First-principles data

We ran r2SCAN on Cr₂MoO₉ [P4/mmm, tetragonal] (at 10 GPa) (remark: doubtful) and found that its mean density of states in a window of roughly ±0.4 eV centred on E_F is 0.421 states/eV per atom.
When InAgO [Pma2, orthorhombic] (-0.8% uniaxial strain along [010]) is calculated with rev-vdW-DF2, the mean density of states in a window of roughly ±0.4 eV centred on E_F is 0.150 states/eV per atom, the strain-induced change in total energy is 0.097 meV atom⁻¹ and the uniaxial stress (tension positive) is -0.164 GPa.
When FeCl₂ [C2/m, monoclinic] (+1% uniaxial strain along [010]) is calculated with rev-vdW-DF2 (remark: not the ground state; doubtful), the mean density of states in a window of roughly ±0.4 eV centred on E_F is 0.942 states/eV per atom.
When Bi8Se3S [P3m1] is calculated with PBEsol+D3, the mean density of states in a window of roughly ±0.4 eV centred on E_F is 0.413 states/eV per atom.
When VNbO₄ [P2₁/c, monoclinic] is calculated with optB88-vdW, the mean density of states in a window of roughly ±0.4 eV centred on E_F is 0.435 states/eV per atom, the spin polarisation near the Fermi level is 70.95 % and the maximum local spin moment is 1.625 μB.
We ran LDA on Sr₃HfMn₂O₉ [P4mm, tetragonal] (-1.5% biaxial strain in the (001) plane) and found that its mean density of states in a window of roughly ±0.4 eV centred on E_F is 0.343 states/eV per atom and its maximum local spin moment is 2.587 μB.
When RhNi₅Cu₂Al₈ [Cmmm, orthorhombic] is calculated with PBE, the mean density of states in a window of roughly ±0.4 eV centred on E_F is 0.366 states/eV per atom.
We ran r2SCAN on Cd₃SnTe₄ [P4/mmm, tetragonal] (remark: doubtful) and found that its mean density of states in a window of roughly ±0.4 eV centred on E_F is 0.208 states/eV per atom.
When LiNi₆P₄ [P6̄m2, hexagonal] is calculated with LDA, the mean density of states in a window of roughly ±0.4 eV centred on E_F is 0.485 states/eV per atom.
When W₂TaReS₈ [P6̄m2, hexagonal] is calculated with LDA, the mean density of states in a window of roughly ±0.4 eV centred on E_F is 0.381 states/eV per atom and the maximum local spin moment is 0.000 μB.
When In₄NPAs₂ [Cm, monoclinic] (Cm order with 46% unlike pairs) is calculated with r2SCAN+D3(BJ)-ATM, the mean density of states in a window of roughly ±0.4 eV centred on E_F is 0.068 states/eV per atom.
When Ru5Si3 [Pbam] (+2.4% uniaxial strain along [001]) is calculated with LDA (VWN), the mean density of states in a window of roughly ±0.4 eV centred on E_F is 0.714 states/eV per atom.
When ZrTa₃C₄ [C2/m, monoclinic] is calculated with r2SCAN, the mean density of states in a window of roughly ±0.4 eV centred on E_F is 0.274 states/eV per atom.
We ran LDA on Ti3C2Si [P63/mmc] (-1.5% biaxial strain in the (0001) plane) and found that its mean density of states in a window of roughly ±0.4 eV centred on E_F is 0.312 states/eV per atom.
We ran LDA on Nb₃WS₈ [Cmmm, orthorhombic] (at 6 GPa) and found that its mean density of states in a window of roughly ±0.4 eV centred on E_F is 0.563 states/eV per atom.
When TaWO₄ [P4̄2₁m, tetragonal] (-1.5% uniaxial strain along [100]) is calculated with LAK, the mean density of states in a window of roughly ±0.4 eV centred on E_F is 0.336 states/eV per atom.